rutile titanium dioxide in P4_2/mnm, Au replacing Ti (Au_Ti), magnetic moment 1 μB in charge state 0 and 0 μB in charge state -1, metastable configuration in charge states 0 and -1
functional: HSE
remark: one charge is never the lowest (negative U); depends on the cell's size; the host also self-traps holes; a lower state was found; such values missed their lab check
luminescence band width at 0 K for capture of a hole by the defect with charge -1: 0.54 eV

diamond cubic Si in Fd-3m, N on Si's site next to interstitial Ni, net spin 1 μB at charge 0 and 0 μB at charge -1
functional: HISS
remark: such values missed their lab check
emission linewidth at 0 K for electron capture by the 0 charge state: 0.14 eV
luminescence band width at 0 K for capture of a hole by the defect with charge -1: 0.13 eV

wurtzite ZnO in P63mc, Ga on Zn's site next to a vacancy of Zn, net spin 1 μB at charge 0 and 0 μB at charge -1
functional: HISS
remark: such values missed their lab check
emission linewidth at 0 K for electron capture by the 0 charge state: 0.49 eV

polar orthorhombic hafnium oxide in Pca2_1, interstitial O (O_i), total spin moment of 1 μB in the -1 charge state and 0 μB in the -2 charge state
functional: HISS
remark: one charge is never the lowest (negative U); such values missed their lab check
emission linewidth at 0 K for electron capture by the -1 charge state: 0.68 eV